First-principles data

Task: estimate the PBEsol+SOC result for C10H8Cl2CuI2N2 [P-1] (+1% uniaxial strain along [100]).
Answer: maximum local spin moment 0.499 Bohr magnetons and largest magnitude of the atomic orbital moment μL 0.030 Bohr magnetons

Q: What does EAM (force field) give for CoW3 [Fm-3m, #225]?
A: The lowest optical phonon frequency at Γ (imaginary shown as negative) is 176.9 cm-1.

Task: estimate the SevenNet-0 (machine-learned potential) result for Ge2H6O2Te [Cmcm] (remark: doubtful: it includes the strain energy of another functional's geometry).
Answer: formation enthalpy 0.00 eV/atom

Q: What does r2SCAN+rVV10 give for Ti3VSe3Te5 [P3m1, #156]?
A: The formation enthalpy is -0.80 eV/atom.

Task: estimate the SevenNet-l3i5 (machine-learned potential) result for Sr3Sc2Cr2As2O5 [I4/mmm, #139].
Answer: Hill shear modulus 21.01 GPa, Hill Young's modulus EH 58.57 GPa, Poisson's ratio (Hill) 0.394, vL (polycrystal) 5.043 km/s, transverse wave speed cT in a polycrystalline solid 2.113 km/s and elastic-constant Debye temperature TD 275.1 K

Task: estimate the PBEsol result for Hf2B3C [Imm2, #44].
Answer: volume 9.4 Å3/atom

Task: estimate the r2SCAN result for Sc3GeN2 [P63/mmc, #194].
Answer: density of states within about 0.4 eV of the Fermi energy 0.198 states/eV per atom

Task: estimate the TPSS result for TaRu3 [I4/mmm, #139] (on the lattice of TaAl3).
Answer: density of states within about 0.2 eV of the Fermi energy 1.261 states/eV per atom and average electron speed at the Fermi level 3.611 10⁵ m/s

Task: estimate the LDA result for ordered In0.5Ga0.5Sb [R-3m, #166].
Answer: volume 24.8 Å3/atom

Task: estimate the HSE06 result for CrAl8 [I4/mmm, #139].
Answer: calculated Eg 0.00 eV

Task: estimate the HSE06 result for SrSc2S4 [I422, #97] (remark: doubtful: the cell is unstable against strain in DFT).
Answer: elastic stiffness coefficient c11 48.56 GPa, elastic stiffness coefficient c12 13.03 GPa, elastic stiffness coefficient c13 12.22 GPa, elastic stiffness coefficient c33 126.0 GPa and elastic stiffness coefficient c44 -1.16 GPa

Task: estimate the r2SCAN result for Cs2CdAsH [P21/m].
Answer: formation enthalpy -0.43 eV/atom

Q: What does EAM (force field) give for ordered Zr0.5Ti0.5Co [P42/mmc, #131]?
A: The transverse wave speed cT in a polycrystalline solid is 2.372 km/s and the elastic-constant Debye temperature TD is 322.2 K.

Task: estimate the PBEsol result for GaAl2BN4 [P2/m, #10].
Answer: volume 8.2 Å3/atom

Task: estimate the PET-OMAD-S (machine-learned potential) result for Pd5AuAgIn5 [Cm, #8] (+1% biaxial strain in the (100) plane).
Answer: volume 20.2 Å3/atom

Task: estimate the MACE-MPA-0 (machine-learned potential) result for GaBiSe2 [C2/c].
Answer: volume 26.3 Å3/atom